ωB97M(2)//PBE0-D3(BJ) gives the gas-phase reaction Mg(triaz)2 → Mg(triaz) + triaz (triaz: 1,3-diisopropyltriazenido) (remark: not checked against measurements) a bond strength as the dissociation enthalpy at T = 298 K of 423.2 kJ mol⁻¹.
r2SCAN-D4//PBE0-D3(BJ) gives the gas-phase reaction Ga(NCO)3 → Ga(NCO)2 + NCO (remark: not checked against measurements) a bond strength as the dissociation enthalpy at T = 298 K of 390.0 kJ mol⁻¹.
CCSD(T)//PBE0-D3(BJ) predicts that the gas-phase reaction Al(NMe2)3 → Al(NMe2)2 + NMe2 (remark: not checked against measurements) has a bond strength as the dissociation enthalpy at T = 298 K of 390.0 kJ mol⁻¹.
ωB97M-V//PBE0-D3(BJ) predicts that the gas-phase reaction SiF3(dmp) → SiF3 + dmp (dmp: 3-dimethylaminopropyl) (remark: not checked against measurements) has a bond strength as the dissociation enthalpy at T = 298 K of 441.3 kJ mol⁻¹, a ΔG<sub>rxn</sub> at 298 K and 1 bar of 375 kJ mol⁻¹, a ΔG<sub>rxn</sub> at 500 K and 1 bar of 330 kJ mol⁻¹ and a ΔG<sub>rxn</sub> at 700 K and 1 bar of 286 kJ mol⁻¹.
CCSD(T)//PBE0-D3(BJ) gives the gas-phase reaction SeH(NEtMe) → SeH + NEtMe (remark: not checked against measurements) a bond strength as the dissociation enthalpy at T = 298 K of 204.5 kJ mol⁻¹.
CCSD(T)//PBE0-D3(BJ) gives the gas-phase reaction SiCpMe3 → SiCpMe2 + Me a bond strength as the dissociation enthalpy at T = 298 K of 383.1 kJ mol⁻¹.
CCSD(T)//PBE0-D3(BJ) predicts that the gas-phase reaction Ta(CF3)Cl4 → TaCl4 + CF3 has a bond strength as the dissociation enthalpy at T = 298 K of 203.2 kJ mol⁻¹.
ωB97M-V//PBE0-D3(BJ) predicts that the gas-phase reaction Cu(NEtMe) → Cu + NEtMe (remark: not checked against measurements) has a bond strength as the dissociation enthalpy at T = 298 K of 189.0 kJ mol⁻¹, a ΔG<sub>rxn</sub> at 298 K and 1 bar of 150 kJ mol⁻¹, a ΔG<sub>rxn</sub> at 500 K and 1 bar of 124 kJ mol⁻¹ and a ΔG<sub>rxn</sub> at 700 K and 1 bar of 99 kJ mol⁻¹.
PBE0-D3(BJ) predicts that the gas-phase reaction Fe(iPr-fmd)3 → Fe(iPr-fmd)2 + iPr-fmd (iPr-fmd: N,N'-diisopropylformamidinato) (remark: not checked against measurements; a ground state's spin is unsure) has a bond strength as the dissociation enthalpy at T = 298 K of 178.5 kJ mol⁻¹ and a ΔS of reaction at T = 298 K and p = 1 bar of 246 J/(mol K).
r2SCAN-D4//PBE0-D3(BJ) gives the gas-phase reaction HfCl3(NCO) → HfCl3 + NCO (remark: not checked against measurements) a bond strength as the dissociation enthalpy at T = 298 K of 510.0 kJ mol⁻¹.
ωB97M-V//PBE0-D3(BJ) gives the gas-phase reaction MnI(CO)5 → Mn(CO)5 + I a bond strength as the dissociation enthalpy at T = 298 K of 221.5 kJ mol⁻¹, a ΔG<sub>rxn</sub> at 298 K and 1 bar of 179 kJ mol⁻¹, a ΔG<sub>rxn</sub> at 500 K and 1 bar of 150 kJ mol⁻¹ and a ΔG<sub>rxn</sub> at 700 K and 1 bar of 120 kJ mol⁻¹.
PBE0-D3(BJ) gives the gas-phase reaction TaH → Ta + H (remark: not checked against measurements; spin-orbit coupling is treated only roughly; a ground state's spin is unsure) a bond strength as the dissociation enthalpy at T = 298 K of 225.7 kJ mol⁻¹ and a ΔS of reaction at T = 298 K and p = 1 bar of 82 J/(mol K).
CCSD(T)//PBE0-D3(BJ) predicts that the gas-phase reaction AlMe2(hmds) → AlMe2 + hmds (hmds: bis(trimethylsilyl)amido) (remark: not checked against measurements) has a bond strength as the dissociation enthalpy at T = 298 K of 478.7 kJ mol⁻¹.
r2SCAN-D4//PBE0-D3(BJ) gives the gas-phase reaction SnH3(OEt) → SnH2(OEt) + H a bond strength as the dissociation enthalpy at T = 298 K of 294.6 kJ mol⁻¹.
r2SCAN-D4//PBE0-D3(BJ) predicts that the gas-phase reaction YCl2I → YCl2 + I (remark: not checked against measurements) has a bond strength as the dissociation enthalpy at T = 298 K of 369.7 kJ mol⁻¹.
CCSD(T)//PBE0-D3(BJ) gives the gas-phase reaction Hf(vinyl)(OMe)3 → Hf(OMe)3 + vinyl (remark: not checked against measurements) a bond strength as the dissociation enthalpy at T = 298 K of 354.9 kJ mol⁻¹.